Sc6Zn6SnSi2 in C2/m by mBEEF => density of states within about 0.4 eV of the Fermi energy 0.651 states/eV per atom
Au₆In₅Bi in R32, uniaxial strain ε = +3% along [11̄00] by r²SCAN+SOC => density of states within about 0.4 eV of the Fermi energy 0.359 states/eV per atom
HfZrNb₂Ga₂ in I4mm by PBEsol => density of states within about 0.4 eV of the Fermi energy 0.751 states/eV per atom, ΔE relative to the P4/mmm configuration -0.048 meV atom⁻¹
TaCo in Pmma, cell parameters taken from TaIr by r2SCAN => density of states within about 0.4 eV of the Fermi energy 1.060 states/eV per atom
V11Co in Immm by r2SCAN => density of states within about 0.4 eV of the Fermi energy 1.233 states/eV per atom
VSn₂PtS₈ in P2/m by r²SCAN+rVV10 => density of states within about 0.4 eV of the Fermi energy 0.277 states/eV per atom, spin polarization ratio near the Fermi energy 55.34 %, largest atomic spin magnetic moment 1.300 μB
AuRuNiSi₃ in Pm by HSE06 => density of states within about 0.4 eV of the Fermi energy 0.236 states/eV per atom
Cu₅Ag₅Sn₂ in Pmmm by PBEsol => density of states within about 0.4 eV of the Fermi energy 0.278 states/eV per atom